Compound, Symmetry, Case, Functional, Remark, Result
AlSb, -, "point defect C_{Al}, chemical potentials referenced to the elemental phases", r2SCAN+rVV10 with HSE06 band edges, not checked against measurements, formation energy with Fermi level in mid gap 4.80 eV; most stable charge with Fermi level in mid gap 0.00 e
4H-SiC, P63mc, "point defect Va_{C}, cubic-like C lattice site (k), N↑ − N↓ = 1 at charge +1 and 0 at charge 0 (moments in μB), local-minimum but not lowest-energy structure at charge 0", HISS, a lower electronic state was found; such values missed their lab check, vertical emission energy if radiative (electron capture at charge +1) 0.83 eV; vertical photoionization energy (electron release from charge 0) 2.37 eV; vertical emission energy if radiative (hole capture at charge 0) 1.32 eV; vertical photoionization energy (hole release from charge +1) 2.85 eV
Sn-doped orthorhombic Pbcn Hf0.5Zr0.5O2 with 18.8% of cation sites doped, -, "relaxed lattice parameters and positions (zero stress), one Hf13Zr13Sn6O64 SQS, no configurational averaging", PBEsol, not checked against measurements, shortest edge of the pseudocubic cell 4.924 Å; middle edge of the pseudocubic cell 5.199 Å; longest edge of the pseudocubic cell 5.695 Å
amorphous 3:1:2 indium-gallium-zinc oxide, -, "O atom (bonded to 4 In at 2.17 to 2.34 Å), non-defective cell, melt-quench realization 4", LAK on r2SCAN geometries, such values missed their lab check; a learned potential made the glass, quadrupole coupling C_Q of ¹⁷O 2.08 MHz
Ia-3 In2O3 with 9.5×10²⁰ Ti atoms/cm³ occupying 3.12% of the In positions, -, "ordered neutral dopants, site CN = 6 (O neighbors), undoped-host lattice (r2SCAN), site sym. 2, w/o SOC", HSE06 on r2SCAN geometries, "this method missed its lab check; another form is close in energy, and other methods may prefer it", theoretical change in the band gap on doping (between the host-like band edges) -0.015 eV
low-density amorphous SiO2 with a single Mg interstitial, -, "charge state q = 0, lowest-energy site per supercell, averaged over supercells", r2SCAN+rVV10 on r2SCAN geometries, not checked against measurements; the glass is a bond-switching model, solution energy (against bulk Mg) 0.25 eV; solution energy (against a free Mg atom) -1.57 eV
Ba2N, R-3m, -, r²SCAN, "without dispersion, so weakly bound layers or chains may lie too far apart", lattice constant a (hexagonal axes) 4.010 Å; lattice constant c (hexagonal axes) 22.970 Å
gas-phase reaction Ir(acac)(cod) → Ir(acac) + cod, -, "acac: acetylacetonate, cod: 1,5-cyclooctadiene", a collision-limit estimate on ωB97M-V//PBE0-D3(BJ) with Lindemann falloff, not checked against measurements, "log10 of an upper bound on the rate constant in s⁻¹ (300 °C, in 100 Pa of N2) -22.7"